Calculated properties

We ran HSE06 with independent particles, at long wavelengths on CuFeO$_3$ (R$\bar{3}$) and found that its HSE06 independent-particle birefringence in the long-wavelength limit is 0.081 and its n(0) (HSE06, IPA) is 2.77.

When MnCrO$_4$ (Cmcm) is calculated with HSE06 with independent particles, at long wavelengths, the HSE06 independent-particle birefringence in the long-wavelength limit is 0.128 and the n(0) (HSE06, IPA) is 2.35.

We ran HSE06 with independent particles, at long wavelengths on Ca$_2$Mn$_3$O$_8$ (C2/m) and found that its HSE06 independent-particle birefringence in the long-wavelength limit is 0.153 and its n(0) (HSE06, IPA) is 2.16.

We ran HSE06 with independent particles, at long wavelengths on SrMnPF (P4/nmm) and found that its HSE06 independent-particle birefringence in the long-wavelength limit is 0.273 and its n(0) (HSE06, IPA) is 2.47.

We ran HSE06 with independent particles, at long wavelengths on Ba$_3$SeO$_6$ (R$\bar{3}$) and found that its HSE06 independent-particle birefringence in the long-wavelength limit is 0.011 and its n(0) (HSE06, IPA) is 1.91.

We ran HSE06 with independent particles, at long wavelengths on MgMnPF (P4/nmm) and found that its HSE06 independent-particle birefringence in the long-wavelength limit is 0.388 and its n(0) (HSE06, IPA) is 2.80.

When zircon-type ZrSiO$_4$ is calculated with HSE06 with independent particles, at long wavelengths, the HSE06 independent-particle birefringence in the long-wavelength limit is 0.059 and the n(0) (HSE06, IPA) is 1.86. Experiment gives ZrSiO4 (I41/amd) a size of the birefringence of 0.059 (zircon, high-type zircon) and a refractive index of 1.96 (zircon, at 589 nm, average over directions).

When BaMnPF (P4/nmm) is calculated with HSE06 with independent particles, at long wavelengths, the HSE06 independent-particle birefringence in the long-wavelength limit is 0.238 and the n(0) (HSE06, IPA) is 2.45.

We ran HSE06 with independent particles, at long wavelengths on SrSmFeO4 (I4mm) and found that its HSE06 independent-particle birefringence in the long-wavelength limit is 0.000 and its n(0) (HSE06, IPA) is 2.04.

When kesterite-type Ag₂ZnGeS₄ is calculated with HSE06 with independent particles, at long wavelengths, the HSE06 independent-particle birefringence in the long-wavelength limit is 0.050 and the n(0) (HSE06, IPA) is 2.39.

We ran HSE06 with independent particles, at long wavelengths on Ag$_2$In$_2$TeSe$_3$ (C2) and found that its HSE06 independent-particle birefringence in the long-wavelength limit is 0.022 and its n(0) (HSE06, IPA) is 2.66.

When AgZn2InTe4 (I-42m) is calculated with HSE06 with independent particles, at long wavelengths, the HSE06 independent-particle birefringence in the long-wavelength limit is 0.006 and the n(0) (HSE06, IPA) is 2.75.